Within mBJ, TbS2 in P21/c (remark: 4f levels left out) is found to have a theoretical TB-mBJ bandgap of 1.07 eV.

Within mBJ, monoclinic Gd1 S2 in P2₁/c is found to have a theoretical TB-mBJ bandgap of 0.93 eV.

hexagonal B1 Ca3 O3 Sb1 in P6₃/mmc was studied in mBJ, where its theoretical TB-mBJ bandgap equals 2.98 eV.

Within mBJ, Li2ZnSnSe4 in Pc is found to have a theoretical TB-mBJ bandgap of 2.48 eV. Measurements on it find a band gap of 1.87 eV (monoclinic).